- monoclinic HfO2, interstitial Fe atom, charge +1, spin 3/2, about Ci symmetry, nucleus: O with 4 Hf at 2.16 to 2.26 Å, 3.11 Å from the atom with the most spin, mean of 2 alike: DD-PBE0 on HSE06 geometries (remark: the sign means little, as η is near 1) oxygen-17 quadrupole coupling constant (QCC) 0.55 MHz
- alpha-quartz SiO2 (P3_221), As-O pair (As_{Si}–O_{i}), charge 0, spin 1/2, about C1 symmetry, nucleus: O with 1 Si at 1.61 Å and 1 As at 1.75 Å, 2.4 Å from the atom with the most spin: r2SCAN on HSE06 geometries oxygen-17 quadrupole coupling constant (QCC) -7.26 MHz, atomic spin population (Voronoi partitioning) 0.040 electrons
- monoclinic ZrO2 (P2_1/c), Ge at the Zr position, charge -1, spin 1/2, about C1 symmetry, nucleus: O with 3 Zr at 2.10 to 2.20 Å, 2.47 Å from the atom with the most spin: r2SCAN on HSE06 geometries (remark: this charge is never the stable one) oxygen-17 quadrupole coupling constant (QCC) -0.86 MHz, atomic spin population (Voronoi partitioning) 0.057 electrons
- theta-Al2O3, aluminum–oxygen divacancy (V_{Al}–V_{O}), charge +2, spin 3/2, on the Al site with 4 O at a mean 1.77 Å and the O site with 3 Al at a mean 1.83 Å, about Cs symmetry, nucleus: O with 3 Al at 1.80 to 1.94 Å, 2.98 Å from the atom with the most spin, mean of 2 alike: r2SCAN on HSE06 geometries (remark: the ground state is unsure) oxygen-17 quadrupole coupling constant (QCC) -6.20 MHz, atomic spin population (Voronoi partitioning) 0.462 electrons
- InGaZnO4 (P2/m), indium–oxygen divacancy (V_{In}–V_{O}), Ga and Zn ordered in rows, charge 0, spin 1/2, on the In site with 6 O at a mean 2.19 Å and the O site with 3 In and 1 Zn at a mean 2.12 Å, about Cs symmetry, nucleus: O with 1 Zn at 2.02 Å and 2 In at 2.22 Å, with the most spin: r2SCAN on HSE06 geometries oxygen-17 quadrupole coupling constant (QCC) -12.3 MHz, atomic spin population (Voronoi partitioning) 0.801 electrons
- wurtzite ZnO (P63mc), N on O's site, charge +1, spin 1, about C1 symmetry, nucleus: O with 4 Zn at 1.95 to 1.99 Å, 3.17 Å from the atom with the most spin: r2SCAN on HSE06 geometries (remark: this charge is never the stable one) oxygen-17 quadrupole coupling constant (QCC) -0.80 MHz, atomic spin population (Voronoi partitioning) 0.043 electrons
- HfSiO4 (I41/amd), F on O's site, charge 0, spin 1/2, about Cs symmetry, nucleus: O with 1 Si at 1.61 Å and 2 Hf at 2.17 Å, 1.61 Å from the atom with the most spin: r2SCAN on HSE06 geometries (remark: this charge is never the stable one; the sign means little, as η is near 1) oxygen-17 quadrupole coupling constant (QCC) 2.49 MHz